First-principles data

compound, space group, method, result
TaV3C2As2, P3m1, DFT (r2SCAN), width of hyperbolic range 0.00 eV; mean interband ε2 from 800 to 2500 nm 40
Ba6Rh2AsBr3, C2/m, r2SCAN+rVV10, volume 35.5 Å³ per atom
Co3InSnS2, R-3m, DFT (r2SCAN), resistivity times mean free path along worst axis 169 ×10⁻¹⁶ Ω m²
Y2ZnO4, Fd-3m, DFT (r2SCAN), distance to the next valence band 0.00 eV
Al2SnSe4, Cccm, r2SCAN+rVV10 shifted to the HSE06 gap, calculated onset above band gap 0.32 eV; onset of direct absorption at 10 per μm 2.81 eV; direct absorption at 589 nm 0.00 per μm; efficiency of an ideal solar cell 0.5 μm thick by direct absorption 8.6 %
KCrP2Se7, C2, r2SCAN+rVV10, electron density of states mass 3.1 m_e; effective density of conduction states at 300 K 1.3e+20 per cm³; distance to the next conduction band of its spin 0.01 eV; hole mass 2.0 m_e; hole density of states mass 3.6 m_e; effective density of valence states at 300 K 1.7e+20 per cm³
Y2Cu3In, Fmmm, DFT (r2SCAN), states at the Fermi level per eV per atom of its element (Y 4d) 1.07; states at the Fermi level per eV per atom of its element (Cu 3d) 0.12; states at the Fermi level per eV per atom of its element (In 5s) 0.031; states at the Fermi level per eV per atom of its element (In 5p) 0.93
Na2CeCu2S4, C2/m, DFT (r2SCAN), "band centre from the valence band top (filled shells, S 3p) -3.16 eV"
FeIr5, P-62m, DFT (r2SCAN), field gradient Vzz (Fe) 0.28 ×10²¹ V/m²; field gradient's asymmetry (Fe) 0.00
Li2CoP4O12, C2/c, r2SCAN+U, other spins edge below the valence band top 0.54 eV; other spins edge above the conduction band bottom 1.12 eV
BiInSn2Te4, I-4m2, r2SCAN+rVV10, "electrons per atom (filled shells, In 5p) 1.5; electrons per atom (filled shells, Sn 5s) 1.9; band centre from the Fermi level (filled shells, Sn 5s) -6.51 eV; electrons per atom (filled shells, Sn 5p) 2.0; electrons per atom (filled shells, Te 5s) 1.8; band centre from the Fermi level (filled shells, Te 5s) -11.57 eV"
W2MnRh9, P4/mmm, DFT (r2SCAN), "electrons per atom (filled shells, W 5d) 4.7; band centre from the Fermi level (filled shells, W 5d) -3.65 eV; electrons per atom (filled shells, Mn 3d) 5.5; band centre from the Fermi level (filled shells, Mn 3d) -2.87 eV; electrons per atom (filled shells, Rh 4d) 8.2; band centre from the Fermi level (filled shells, Rh 4d) -3.14 eV"